At the optB86b-vdW level, the (100) surface of Sr2HgAsSb in Cmc21 (9.2 Å film) (remark: doubtful: it includes the strain energy of another functional's geometry) shows a surface energy γ of 0.8 J/m^2.
At the vdW-DF-cx level, Al3RhMg2 in P63/mmc shows a density of electronic states g(E) within roughly 0.4 eV on either side of the Fermi level of 0.386 states/eV per atom.
According to PET-OMat-S (machine-learned potential), the HgCaI2 (11-20) surface in R-3m (t_film = 15.4 Å) has a surface energy γ of 0.1 J/m^2.
At the DFT (r2SCAN) level, the CuCaSb (11-20) surface in P63/mmc (t_film = 6.6 Å) shows an ionisation energy of 4.3 eV.
According to r2SCAN+D3(BJ)+SOC, the In2PdLa (001) surface in Cmcm (t_film = 11.2 Å) has a calculated energy gap of 0.0 eV.
At the OFR2 level, ordered Cr3Sn0.5Si0.5 in Pm-3 (remark: doubtful: it includes the strain energy of another functional's geometry) shows an alloy formation enthalpy from the Pm-3n parent compounds Cr3Si and Cr3Sn of 22.54 meV atom⁻¹.
At the HSE06+D3(BJ) level, AgNbTaS4 in P3m1 (remark: doubtful: it includes the strain energy of another functional's geometry) shows a formation energy from the elements of -1.1 eV per atom.
At the SevenNet-l3i5 (machine-learned potential) level, Al2Ga4N3As3 in R3 shows a G_Hill of 16.71 GPa, an isotropic Young's modulus in the Voigt–Reuss–Hill (VRH) scheme of 45.49 GPa, an elastic tensor component C11 of 62.83 GPa, an elastic tensor component C12 of 40.31 GPa, an elastic tensor component C13 of 42.80 GPa and an elastic tensor component C33 of 148.6 GPa.
At the PET-MAD-S 1.6 (machine-learned potential) level, ordered Ta0.5Nb0.5As0.5P0.5 in Cm shows a G_Hill of 99.44 GPa, an isotropic Young's modulus in the Voigt–Reuss–Hill (VRH) scheme of 248.2 GPa, a highest zone-center phonon frequency of the computed cell of 374.0 cm^-1, an alloy formation enthalpy from the Cm parent compounds Nb2AsP and Ta2AsP of 0.817 meV atom⁻¹, an isotropic Poisson ratio (VRH) of 0.248 and a polycrystalline longitudinal sound velocity of 5.598 km s⁻¹.
According to DFT (PBEsol), the Sn6Cu5Au (11-20) surface in P-31m (t_film = 3.6 Å) (remark: doubtful) has a density of electronic states g(E) within roughly 0.2 eV on either side of the Fermi level of 0.476 states/eV per atom.
According to optB88-vdW, the (100) surface of SnHg3S4 in I-42m (12.0 Å film) (remark: doubtful: it includes the strain energy of another functional's geometry) has a surface energy γ of 0.6 J/m^2.
According to HISS, the (100) surface of FePt3Ga in C2/c (6.5 Å film) has a workfunction of 5.1 eV.
When undoped SiC (21R, R3m) is measured, the band gap is 2.86 eV (4.2 K, indirect, exciton gap (exciton binding energy not added)). According to DFT (r2SCAN), a Se atom occupying a Si lattice site (site 1 of 7) in 21R-SiC in R3m (dopant: Se, 3.57%) (remark: doubtful) has a calculated maximum gap around the Fermi energy of 0.889 eV.
According to DFT (r2SCAN), the GaRu2V2 (110) surface in Cmcm (t_film = 5.9 Å) has an average nearest-neighbor distance ⟨d_NN⟩ of 2.401 Å, a distance between the top and bottom atomic planes of the slab of 5.332 Å and a shortest interatomic contact of 2.297 Å.
At the DFT (PBEsol) level, the FeV3Hf2 (10-10) surface in P63/mmc (t_film = 8.9 Å) shows a surface energy γ of 2.6 J/m^2.
At the hybrid DFT (HSE06) level, SnSrO2 in Pmmn shows a cell parameter a of 3.748 Å, a cell parameter along the b axis of 6.112 Å, a cell parameter along the c axis of 7.534 Å, a mass density of 4.586 g cm⁻³, an average nearest-neighbor distance ⟨d_NN⟩ of 2.104 Å and a mean bond length at the Sr site for 6-fold coordination of 2.547 Å.
At the PET-OMat-S (machine-learned potential) level, a neutral Pd-on-Rh antisite (site 2 of 2) in Rh4PdAl5 in P4/mmm (40-atom cell, from the pure elements) shows an E_form of 0.6 eV.
At the DFT (LDA) level, ordered Ge0.5Sn0.5Se0.75Te0.25 in Amm2 shows a cell volume per atom of 24 Å³ per atom.
According to r2SCAN+SOC, Pb2CaTe3 in P-3m1 has a conduction-band effective mass of 0.10 m₀.
According to AM05, the Mo3Nb2Ti (010) surface in Amm2 (t_film = 6.8 Å) (remark: doubtful: it includes the strain energy of another functional's geometry) has a surface energy γ of 2.8 J/m^2.
According to PET-OMat-S (machine-learned potential), Sn5GaAu4Pt2 in P1 (middle dopant–dopant configuration) has an energy change ΔE on forming the pair from isolated defects of 0.037 eV.
According to DFT (LDA), a Se atom occupying a Sb lattice site in Ga4NP2Sb in Pmm2 (1/4 substitution) has a density of electronic states g(E) within roughly 0.4 eV on either side of the Fermi level of 0.138 states/eV per atom.
According to WC, KCsS in Pnma (remark: doubtful: it includes the strain energy of another functional's geometry) has a formation energy from the elements of -1.1 eV per atom.
According to r2SCAN+rVV10, a Ru atom occupying a Zn lattice site in wurtzite ZnSe (1/18 substitution) (remark: doubtful: a missing or small moment may come from starting with too little spin, or none) has a net spin magnetization integrated over the cell of 2 μ_B and a highest spin magnetic moment among all atomic sites of 1.401 μ_B.
At the DFT (r2SCAN) level, an Au atom occupying a Pt lattice site (site 2 of 2) in Pt4ScMgSi2 in Amm2 (1/12 substitution) shows a cell parameter a of 7.020 Å, a cell parameter along the b axis of 3.577 Å, a cell parameter along the c axis of 10.07 Å, a ⟨d⟩ from the doped site to its 3 NNs of 2.599 Å and a relative change in volume per atom of 0.789 %.
According to SOGGA11, a Zr atom occupying a Np lattice site in In3Np in Pm-3m (1/8 substitution) (remark: doubtful) has a substitution energy of -2.6 eV.
According to hybrid DFT (HSE06), the La2Sr (110) surface in I4/mmm (t_film = 10.6 Å) has a workfunction of 2.6 eV.
According to DFT (PBEsol), the PdBaO3 (11-20) surface in P63mc (t_film = 8.5 Å) has a surface energy γ of 0.7 J/m^2.
According to DFT (r2SCAN), As substituting for Te (site 3 of 3) in Cd4ZnSe2Te3 in C2 (1 in 9) has a substitution energy of 1.6 eV.
At the r2SCAN+SOC level, a neutral F interstitial in Cd6SSe2Te3 in C222 (24-atom cell, from the pure elements) (remark: doubtful: it includes the strain energy of another functional's geometry) shows an E_form of -2.4 eV.
At the PBEsol+DMFT level, a two-dimensional crystal of NiIrSe4 in C2/m (2 monolayers) shows a calculated energy gap of 0.0 eV.
At the DFT (LDA) level, the vacancy-ordered double perovskite Cs2TeBr6 (111) surface in Fm-3m (t_film = 18.8 Å) shows an ionisation energy of 6.2 eV.